DFT results

| crystal | symmetry | case | functional | result |
|---|---|---|---|---|
| ZrTaN | P4/nmm | - | r²SCAN | total e–ph coupling constant 0.52; relative contribution of the three lowest phonon branches to λ 27 %; critical temperature for superconductivity 1.9 K; Tc^aniso 4.7 K; McMillan superconducting critical temperature 2.3 K; critical temperature Tc estimated with the Allen–Dynes equation 2.4 K |
| monoclinic Ca3Mn2Si4O14 | C2/c, #15 | - | r2SCAN+U | magnetic moment 0.3 μB/atom |
| monoclinic AuAlTe (gold aluminum telluride) | C2/m, #12 | - | HSE06+SOC | 300 K thermoelectric power (TEP) without doping -9 uV/K; 600 K thermoelectric power (TEP) without doping -15 uV/K; 900 K thermoelectric power (TEP) without doping -16 uV/K |
| VBO4 | I-4 | - | r²SCAN | effective e33 along the optimum direction 0.28 C m⁻²; hydrostatic piezoelectric strain coefficient (magnitude) 0.0 pC/N; maximum g33 over all directions 133 mV m/N; maximum piezoelectric coupling k² for the thickness mode 2.1 %; maximum e31,f of a clamped film 0.43 C m⁻²; maximum energy harvesting figure of merit 2.8 GPa |
| monoclinic BaAl2As2 (barium aluminum arsenide) | P21/c, #14 | negative charge carriers (e⁻) | HSE06+SOC | S (600 K, doping 1e+18 cm⁻³) -606 uV/K; S (600 K, doping 1e+19 cm⁻³) -409 uV/K; S (600 K, doping 1e+20 cm⁻³) -224 uV/K; S (600 K, doping 1e+21 cm⁻³) -84 uV/K |
| aluminogermanate sodalite Na4Al3Ge3O12Cl | - | - | r²SCAN | max. phonon frequency 949 1/cm; ⟨ωph⟩ 394 1/cm; equivalent Debye temperature for the first phonon frequency moment 757 K; largest frequency gap in the phonon band structure 144 1/cm; zero-point energy (ZPE) 73.3 meV/atom; specific heat at constant volume at 298 K 0.676 kJ/(kg K) |
| NdMgSi2 | I41/amd | - | r²SCAN | root-mean-square displacement of neodymium along the c axis at 298 K 0.074 Å; u_rms,⊥c(Nd, 298 K) 0.078 Å; root-mean-square displacement of magnesium along the c axis at 298 K 0.093 Å; u_rms,⊥c(Mg, 298 K) 0.097 Å; root-mean-square displacement of silicon along the c axis at 298 K 0.071 Å; u_rms,⊥c(Si, 298 K) 0.087 Å |
| tetragonal MgInAlS4 (magnesium indium aluminum sulfide) | I-4, #82 | - | r²SCAN | ordinary refractive index 2.105; index of refraction for c-polarized light 2.131 |